PBEsol run on CaMg2Pt2 (I4/mmm) (remark: without LO-TO splitting) finished: maximum zone-center phonon frequency (no LO-TO splitting) = 328 1/cm
PBEsol+SOC run on SrCaAg2 (P4/mmm) finished: density of states N(E) averaged over approximately E_F ± 0.2 eV = 0.765 states/eV per atom
r²SCAN run on GaCd2CuSe4 (I-4), (110) in-plane biaxial strain of -1.2% (remark: without LO-TO splitting) finished: maximum zone-center phonon frequency (no LO-TO splitting) = 246 1/cm
PBEsol+DMFT run on MoWTa2C4 (Pmm2) finished: highest long-lived on-site d-electron moment in the paramagnetic (PM) phase = 0.079 μ_B, largest instantaneous d-shell magnetic moment = 1.713 μ_B, quasiparticle mass enhancement = 1.015
r²SCAN run on Mo7Ti (P4/mmm) finished: 300 K lattice-scattering resistivity in the basal plane = 6.532 μΩ-cm, c-axis ρ_e-ph at room temperature = 6.945 μΩ-cm, e-ph coupling constant = 0.282, electron mean free path at room temperature = 14.50 nm
GW (G₀W₀@HSE06) run on TaLaBa2O6 (C2/m), (001) in-plane biaxial strain of -3% finished: calculated E_g (direct) = 5.656 eV
PET-OMat-S (machine-learned potential) run on LiIrS2 (P-3m1) finished: lowest zone-center optical phonon frequency (negative if imaginary) = 156.3 1/cm, mean κ_lat (T = 300 K) = 12.16 W m-1 K-1, basal-plane (⊥ c) lattice thermal conductivity at room temperature = 17.43 W m-1 K-1, c-axis κ_lat at room temperature = 1.624 W m-1 K-1, κ_l,avg (300 K, no isotope scattering) = 12.26 W m-1 K-1
PBEsol run on Al2GaP2Sb (I-4m2), ε_[001] = -3.6%, uniaxial finished: average volume per atom = 22.7 Å^3/atom